Computed values

At the r²SCAN level, CoPdP in P4/nmm shows a density of 8.75 g/cm³, an energy above competing phases of -60 meV/atom, a cohesive energy of 4.62 eV/atom and a states at Fermi level of 0.23 per eV per atom.
According to r²SCAN+D4, LuSBr in Pbcn has a density of 4.94 g/cm³. Measurements on LuSBr (FeOCl type, Pmmn) find a density of 5.67 g/cm³ (X-ray density).
At the r²SCAN level, ordered W0.75Mo0.25C in P-6m2 shows a density of 13.88 g/cm³, an energy above competing phases of 1 meV/atom, a cohesive energy of 7.67 eV/atom and a states at Fermi level of 0.16 per eV per atom.
At the r²SCAN level, GaBr2O4(ClO2) in C2 shows a density of 3.22 g/cm³ and a cohesive energy of 2.59 eV/atom.